Computed values

At the HSE level, the (100) facet of orthorhombic Al1 Ga2 Sb3 [Cmc2_1] (film thickness 6.5 Å) shows a calculated smallest direct gap of 1.603 eV.
According to HSE, a (110) thin film of Ca1 Sn1 Sr1 (thickness ~11 Å, Pb replacing the outermost Ca atoms) has a calculated smallest direct gap of 0.301 eV.
According to HSE, the (110) facet of orthorhombic As1 Bi1 Se1 [Pnma] (film thickness 3.5 Å) has a calculated smallest direct gap of 0.870 eV.
According to HSE, orthorhombic As1 Cd1 Na1 [Pnma] has a calculated smallest direct gap of 0.262 eV.
At the PBE0@PBE level, monoclinic Br1 H1 K2 O1 [P2_1/m] shows a calculated smallest direct gap of 6.060 eV.
At the HISS+SOC level, the (010) facet of monoclinic Al3 As2 In2 P3 [Cm] (film thickness 6.1 Å) shows a calculated smallest direct gap of 1.583 eV.
At the HSE level, the (010) facet of orthorhombic As1 Ga3 In2 Sb4 [Imm2] (film thickness 8.8 Å) shows a calculated smallest direct gap of 0.872 eV.
According to DFT-LDA, the (100) surface of CsCdAs [P4/nmm] (11.5 Å film) (remark: doubtful: the gap is so narrow that the bands may be crossed or inverted) has a calculated smallest direct gap of 0.195 eV.
According to r²SCAN, the (001) facet of orthorhombic Ag2 Ge1 K2 S4 [Fddd] (film thickness 15.5 Å) has a calculated smallest direct gap of 2.400 eV.
According to r²SCAN, the (11-20) facet of rhombohedral In1 S2 Sc1 [R-3m] (film thickness 3.7 Å) has a calculated smallest direct gap of 2.333 eV.
According to r²SCAN, orthorhombic Bi1 In1 Se3 [Pnma] has a calculated smallest direct gap of 1.669 eV.
At the HSE level, monoclinic Hg3 S2 Se1 [Cc] shows a calculated smallest direct gap of 0.181 eV.